Calculated properties

SevenNet-l3i5 (machine-learned potential) run on HfVS4, free-standing 2D crystal, +0.8% uniaxial strain in its plane, at right angles to a shortest lattice vector finished: total energy per atom referenced to zero strain = 0.334 meV atom⁻¹, σ2D (uniaxial, tensile positive) = 0.392 N/m
DFT (PBE) run on rhombohedral Hf3ZrN4 (R-3m, No. 166), +3% biaxial strain in the (10-10) plane (remark: doubtful) finished: total energy per atom referenced to zero strain = 30.52 meV atom⁻¹
MACE-MPA-0+D3(BJ) (machine-learned potential) run on monoclinic In7GaTe4Se4 (Pm, No. 6), -1% uniaxial strain along [100] finished: total energy per atom referenced to zero strain = 0.450 meV atom⁻¹, axial stress under uniaxial loading (tensile positive) = -0.453 GPa
DFT (PBE) run on trigonal YSc2N3 (P-3m1, No. 164), +1.6% uniaxial strain along [1-100], other dimensions held finished: total energy per atom referenced to zero strain = 3.482 meV atom⁻¹, axial stress under uniaxial loading (tensile positive) = 5.606 GPa
CHGNet 0.3.0 (machine-learned potential) run on GeSSe, free-standing 2D crystal, -2.4% uniaxial strain in its plane, at right angles to a shortest lattice vector finished: total energy per atom referenced to zero strain = 2.391 meV atom⁻¹, σ2D (uniaxial, tensile positive) = -0.845 N/m
PET-OMAD-S+D3(BJ) (machine-learned potential) run on monoclinic BiSbSeTe2 (Pm, No. 6), +1.5% shear strain between [010] and [100] finished: total energy per atom referenced to zero strain = 0.472 meV atom⁻¹, shearing stress (τ) = 0.348 GPa
SevenNet-0 (machine-learned potential) run on hexagonal Pt2SbAs (P-6m2, No. 187), +2% biaxial strain in the (0001) plane finished: total energy per atom referenced to zero strain = 8.721 meV atom⁻¹, mean in-plane stress σ∥ (positive = tensile) = 3.551 GPa
PET-OMat-S (machine-learned potential) run on Th3Ge2 (P4/mbm), -2.25% biaxial strain in the (001) plane, other dimensions held finished: total energy per atom referenced to zero strain = 17.21 meV atom⁻¹, mean in-plane stress σ∥ (positive = tensile) = -4.772 GPa
MACE-MPA-0 (machine-learned potential) run on CuIn2Te4 (I-4), +2% biaxial strain in the (100) plane finished: total energy per atom referenced to zero strain = 2.103 meV atom⁻¹, mean in-plane stress σ∥ (positive = tensile) = 0.500 GPa
PET-OMat-S+D3(BJ) (machine-learned potential) run on Al4Sb3P (P-43m), -2% biaxial strain in the (001) plane finished: total energy per atom referenced to zero strain = 5.956 meV atom⁻¹, mean in-plane stress σ∥ (positive = tensile) = -1.819 GPa
PET-OMat-S (machine-learned potential) run on tetragonal NiCuAl (I4mm, No. 107), +1% biaxial strain in the (100) plane finished: total energy per atom referenced to zero strain = 0.333 meV atom⁻¹, mean in-plane stress σ∥ (positive = tensile) = 0.537 GPa
PET-OMat-S (machine-learned potential) run on orthorhombic Nb3W2Mo2 (Fmm2, No. 42), +2.25% biaxial strain in the (001) plane, other dimensions held finished: total energy per atom referenced to zero strain = 25.29 meV atom⁻¹, mean in-plane stress σ∥ (positive = tensile) = 10.08 GPa
MEAM (force field) run on NiMn (P4/mmm), +1.5% uniaxial strain along [001], other dimensions held finished: total energy per atom referenced to zero strain = 1.756 meV atom⁻¹, axial stress under uniaxial loading (tensile positive) = 3.169 GPa
GFN1-xTB (tight binding) run on WSSe, free-standing 2D crystal, -1% biaxial strain in its plane finished: total energy per atom referenced to zero strain = 2.523 meV atom⁻¹, mean in-plane 2D stress (positive = tensile) = -1.359 N/m
GFN1-xTB (tight binding) run on trigonal ZrV5CN5 (P3m1, No. 156), -1% biaxial strain in the (0001) plane (remark: doubtful: it relaxed to a cell whose proportions differ from the given one's by over 8%) finished: total energy per atom referenced to zero strain = 1.214 meV atom⁻¹, mean in-plane stress σ∥ (positive = tensile) = -4.436 GPa
DFT (PBE) run on orthorhombic Cs2Au2I3Cl3 (Fmm2, No. 42), +2.4% uniaxial strain along [001], other dimensions held finished: total energy per atom referenced to zero strain = 1.090 meV atom⁻¹, axial stress under uniaxial loading (tensile positive) = 0.380 GPa
MACE-MPA-0 (machine-learned potential) run on rhombohedral Sc2GaAlO6 (R3, No. 146), +1.5% shear strain between [0001] and [1-100] finished: total energy per atom referenced to zero strain = 0.640 meV atom⁻¹, shearing stress (τ) = 1.280 GPa
DFT (PBEsol) run on rhombohedral YScIn2N4 (R-3m, No. 166), -3% uniaxial strain along [11-20] finished: total energy per atom referenced to zero strain = 10.89 meV atom⁻¹, axial stress under uniaxial loading (tensile positive) = -9.455 GPa
GFN1-xTB (tight binding) run on rock-salt TiC (Fm-3m), +1% uniaxial strain along [001] finished: total energy per atom referenced to zero strain = 1.113 meV atom⁻¹, axial stress under uniaxial loading (tensile positive) = 3.445 GPa
PET-MAD-S 1.6 (machine-learned potential) run on trigonal In2GaAl5N8 (P3m1, No. 156), +0.8% biaxial strain in the (0001) plane finished: total energy per atom referenced to zero strain = 1.769 meV atom⁻¹, mean in-plane stress σ∥ (positive = tensile) = 2.981 GPa
CHGNet 0.3.0+D3(BJ) (machine-learned potential) run on trigonal Mg2CdZn3Se6 (P3m1, No. 156), -1% biaxial strain in the (11-20) plane finished: total energy per atom referenced to zero strain = 0.600 meV atom⁻¹, mean in-plane stress σ∥ (positive = tensile) = -0.381 GPa
MACE-MPA-0 (machine-learned potential) run on orthorhombic HfZrNb2N4 (Pmmm, No. 47), +0.75% biaxial strain in the (100) plane finished: total energy per atom referenced to zero strain = 1.561 meV atom⁻¹, mean in-plane stress σ∥ (positive = tensile) = 2.860 GPa
WC run on rhombohedral GeTe, +3% biaxial strain in the (0001) plane, other dimensions held finished: total energy per atom referenced to zero strain = 17.33 meV atom⁻¹, mean in-plane stress σ∥ (positive = tensile) = 3.163 GPa
PBEsol+D3 run on 2H-CuAlO2 (P63/mmc, No. 194), +1.2% biaxial strain in the (0001) plane finished: total energy per atom referenced to zero strain = 2.852 meV atom⁻¹, mean in-plane stress σ∥ (positive = tensile) = 3.954 GPa